Computed values

| Compound | System | Functional | Remark | O 1s BE shift (initial state only) vs. mean O BE of the defect-free film [eV] | O 1s binding energy shift in the initial-state approximation, relative to the same atom without the defect [eV] |
|---|---|---|---|---|---|
| low-density non-crystalline InGaZnO4 (mass density 5.24 g/cm³) | O atom (bonded to 2 In and 1 Zn; 2.88 Å from the defect) at an O vacancy (charge 0; the missing O was bonded to 2 In, 1 Ga and 1 Zn; nearest metals Ga at 1.6 Å, Zn at 1.7 Å, In at 2.5 Å, In at 3.2 Å and Ga at 3.8 Å) | r²SCAN | not checked against measurements; a learned potential made the glass; with the core hole its sign may differ | -0.73 | -0.10 |